r2SCAN+rVV10 predicts that a freestanding Hf₀.₅Zr₀.₅O₂ membrane with (112) faces and 8 cation layers, derived from the tetragonal P42/nmc polymorph (3.6 × 3.6 × 5.2 Å cell setting, Hf/Zr ordered in alternate layers, substitutional NH on 1 O site(s) per 37 Å² of each surface) (remark: not checked against measurements; it may have no barrier to the lower form; sensitive to the arrangement of H; only metastable) has an avg. O bond length (O CN = 3, lower-E_vac side) of 2.16 Å, an average net charge from Bader partitioning for oxygen bonded to 3 cations at the surface with the lower vacuum energy level of -1.33 e, an avg. bond length of OH bound to 2 cations (lower-E_vac face) of 2.30 Å and an average Bader charge q(OH) at sites with 2 nearest-neighbour cations on the face of lower vacuum level of -0.74 e.
r2SCAN+rVV10 gives a freestanding ZrO₂ membrane with (112) faces and 8 cation layers, derived from the tetragonal P42/nmc polymorph (3.6 × 3.6 × 5.2 Å cell setting, surface peroxide formed by adding 3 O per face per 37 Å² cell) (remark: not checked against measurements) a mean cation–O bond length for 3-coordinate O at the surface of 2.07 Å, an average Bader charge of 3-fold coordinated surface O of -1.29 e, a mean bond length of peroxide O bound to 1 cation (at the surface) of 2.04 Å, a mean Bader charge of peroxide O bound to 1 cation (at the surface) of -0.56 e, a mean bond length of peroxide O bound to 2 cations (at the surface) of 2.21 Å and a mean Bader charge of peroxide O bound to 2 cations (at the surface) of -0.66 e.
r2SCAN+rVV10 predicts that a freestanding (111)-oriented cubic Fm-3m HfO₂ thin film with a thickness of 5 cation layers (in-plane lattice relaxed, with areas as cut, bare, held to its symmetry) (remark: not checked against measurements; keeps its phase only while its symmetry is held) has a mean cation–O bond length for 3-coordinate O at the surface of 2.18 Å, an average Bader charge of 3-fold coordinated surface O of -1.34 e, a mean cation–O bond length for 4-coordinate O at the surface of 2.16 Å and an average Bader charge of 4-fold coordinated surface O of -1.35 e.